LiNbMoO₆ (No. 113); DFT-r2SCAN; theoretical density 4.80 g/cm3; energy above the convex hull of competing phases 7 meV atom⁻¹; cohesive energy Ec 5.89 eV/atom